Computed values

the surface reaction Ir(cyclo[CCHCHCHCH])(C₂H₄)₂_ads → Ir(C₂H₄)₂_ads + cyclo[CCHCHCHCH]_ads on Ir(100) was studied in rev-vdW-DF2, where its d(Ir–C) at the transition state for the bond being cleaved equals 2.91 Å, its imaginary frequency of the transition state (magnitude, rigid slab) equals 52 cm^-1, its net atomic Bader charges summed over the adsorbate in the transition state equals -0.23 e and its change in forward activation energy on including zero-point energy equals -0.05 eV.